First-principles data

Ru in place of one Ti atom 2.8 Å below the Si/Ti-terminated C54-TiSi2(131) surface, axes a < b < c by rev-vdW-DF2 => vertical offset of Ru above the highest atoms of the clean substrate -2.93 Å, off-center displacement of Ru 0.11 Å, Ru–Si nearest-neighbour distance 2.51 Å, Bader charge on Ru -0.68 e, maximum relaxation distance of any host atom 0.11 Å